Calculated properties

Formula & Case & Method & Remark & O 1s binding energy shift in the initial-state approximation, relative to the O mean in the pristine film [eV] & Defect-induced initial-state shift in the O 1s binding energy of the same atom [eV] \\
\hline
amorphous InGaZnO4 & O atom (bonded to 2 Ga and 1 Zn; 2.43 Å from the defect) at interstitial H (charge -1; as a hydroxyl; nearest metals Zn at 2.5 Å, Zn at 2.5 Å, Ga at 2.7 Å, In at 2.9 Å and Ga at 3.0 Å) & r2SCAN & not checked against measurements; a learned potential made the glass; it may ionize in a larger cell; metals trap two of the electrons, and in HSE06 such forms are almost never as stable as charge +1; without the cell's charged background, about 0.2 eV higher per unit of positive charge; with the core hole its sign may differ & -0.13 & 0.02 \\